Simulation summary

Compound	Space group	Theory	Energy separation between the spin-up and spin-down valence band maxima [eV]	Onset of opposite-spin states above the bottom of the conduction band [eV]
Cu2NiTeO6	I212121	r2SCAN+U	0.10	0.08
Tl<sub>2</sub>GdP<sub>2</sub>S<sub>7</sub>	C2/m	r2SCAN+rVV10	0.04	0.04
Ca2MoF8	C2/m	r2SCAN+U	1.54	0.93
Rb<sub>2</sub>Mn(HPO<sub>4</sub>)(H<sub>2</sub>PO<sub>4</sub>)F<sub>2</sub>	P2<sub>1</sub>	r2SCAN+U	0.95	1.92
K<sub>2</sub>ReF<sub>8</sub> (potassium octafluororhenate(VI))	Pnma	r²SCAN	2.14	0.82
KPb2NpBr8	P2/m	r2SCAN+U	0.88	0.04
SrCa7Mn5Ti3O24	Cm	r2SCAN+U	0.06	0.23
Mg<sub>3</sub>ReN<sub>4</sub>	Pmn2<sub>1</sub>	r²SCAN	3.18	0.25
RaCr(PO<sub>4</sub>)<sub>2</sub>	C2/m	r2SCAN+U	0.45	2.33
Fe<sub>2</sub>CrCl<sub>8</sub>	Cm	r2SCAN+U+rVV10	0.62	1.96
Tm<sub>2</sub>V<sub>2</sub>O<sub>7</sub> pyrochlore	-	r2SCAN+U	1.22	1.00
BaBi<sub>7</sub>Ti<sub>6</sub>O<sub>24</sub>	P1	r²SCAN	0.07	2.44
CsRbPaBr<sub>6</sub>	P-31c	r2SCAN+rVV10	2.25	0.42
Li4Ni3Ti3Sn2O16	P1	r2SCAN+U	0.79	1.66
Eu3(BO3)2	C2/c	r²SCAN	4.46	0.15
Eu<sub>3</sub>Zn<sub>2</sub>Sb<sub>3</sub>O<sub>14</sub>	R-3m	r²SCAN	0.30	2.33
La<sub>3</sub>PuO<sub>7</sub>	Cmcm	r2SCAN+U	0.35	0.43
K<sub>2</sub>PbPuCl<sub>8</sub>	P2/m	r2SCAN+U	0.05	1.08
K2UBrCl6	P1	r2SCAN+U	0.02	0.51
Li<sub>4</sub>CeSc<sub>3</sub>Se<sub>8</sub>	R-3m	r²SCAN	1.47	0.03
VO(HPO<sub>4</sub>)·4H<sub>2</sub>O	P-1	r2SCAN+U+rVV10	1.70	0.75
SrNb(BO<sub>3</sub>)<sub>2</sub>	P-1	r²SCAN	3.49	0.48
CaCo(SeO4)2	R-3	r2SCAN+U	0.29	0.09
SrEu<sub>2</sub>V<sub>2</sub>O<sub>8</sub>	R-3m	r²SCAN	3.67	0.26